BaHf2O6Pb [P4/mmm]
functional: r2SCAN meta-GGA
E_form: -3.2 eV/atom

hexagonal La2O3 [P-3m1], (0001) surface plane, 6.2 Å film
functional: revPBE
remark: doubtful: it includes the strain energy of another functional's geometry
surface energy per unit area: 0.6 J m⁻²

Al2AsP [P3m1]
functional: PBE0
calculated energy gap: 3.1 eV

stishovite (O2Si), neutral oxygen monovacancy, under +1.2% of biaxial strain in the (001) plane, 24-atom cell, Si-rich
functional: vdW-DF
remark: doubtful: it includes the strain energy of another functional's geometry
defect formation enthalpy ΔH_f: 2.4 eV